First-principles data

Mg3Li2Au (P-3m1) by PBE (remark: doubtful: it includes the strain energy of another functional's geometry) => ΔE_mix vs. Pm3̄m MgAu and Pm3̄m MgLi -82.52 meV atom⁻¹